Calculated properties

With LDA, we obtain for Zn₇Al (space group Fm3̄m, cubic) an E_form of 0.0 eV atom⁻¹.
Calculations on gallium(II) sulfide (space group R3̄m, rhombohedral) (shear strain of +2.25% between the [112̄0] and [0001] directions) with rVV10 yield a frequency of the lowest Γ-point optical mode (negative values denote imaginary frequencies) of 70.52 cm⁻¹.
When unstrained CdS (cubic, F-43m) is measured, the band gap is 2.5 eV (298 K). With HSE06, we obtain for zinc-blende cadmium sulphide (space group F4̄3m, cubic) (-0.5% strain applied along the [001] axis) a computed direct band gap of 1.886 eV.
With PBEsol, we obtain for L12 Pt₃In (+1.6% biaxial strain parallel to (111)) an electronic density of states near the Fermi level (within about 0.2 eV) of 0.750 states/eV per atom, a ⟨v_F⟩ of 3.912 10⁵ m/s, a total energy per atom referenced to zero strain of 8.445 meV/atom and an average of the two in-plane principal stresses (tension taken as positive) of 5.097 GPa.